Within a mean-field microkinetic model on optB88-vdW//rev-vdW-DF2 (worse than guessing on published processes), Rh deposition on the Rh(111) surface by thermal ALD with CpRh(ethylene)2/O2/CH3OH cycles (doses: 10 Pa for 2 s then 100 Pa for 10 s then 100 Pa for 10 s, with 5 s purges) (remark: this model missed its lab check; depends on steps whose barriers are unknown; the model has no sink for the precursor's carbon, so any that stays limits growth; self-limited growth, with solid C favoured) is found to have a net number of Rh atoms deposited per unit area per cycle at 100 °C of 0.60 atoms/nm².

thermal ALD of RhSi on Si-terminated MnP-type RhSi(011) (axes b < a < c) from Rh(Me-amd)(CO)2, then SiH2I2 (doses: 10 Pa for 2 s then 100 Pa for 10 s, with 5 s purges, Me-amd: N,N'-dimethylacetamidinate) was studied in a mean-field microkinetic model on r2SCAN+rVV10//rev-vdW-DF2 (worse than guessing on published processes) (remark: this model missed its lab check; growth from the precursor alone may be false; the precursor already loosens a ligand as it lands; the model has no sink for the precursor's carbon, so any that stays limits growth; unlimited, CVD-like growth from an endless supply of gas, with solid C favoured), where its net number of Rh atoms deposited per unit area per cycle at 200 °C equals 0.61 atoms/nm² and its net number of Si atoms deposited per unit area per cycle at 200 °C equals 0.80 atoms/nm².